First-principles data

Compound & Space group & System & Theory & Theoretical band gap [eV] & lab value \\
\hline
Cd$_{3}$MnTe$_{4}$ & Pmm2, #25 & - & B3LYP & 2.12 & - \\
WSnS$_{4}$ & P$\bar{6}$m2, #187 & under biaxial strain of +2.4% in the (0001) plane & optB88-vdW & 0.00 & - \\
ZrTiN$_{2}$ & C2/m, #12 & chemically ordered, R$\bar{3}$m & r2SCAN meta-GGA & 0.00 & - \\
2H-WS$_{2}$ & P6$_{3}$/mmc, #194 & - & HSE06@PBE & 1.47 & band gap = 1.4 eV (2H, bulk, indirect) \\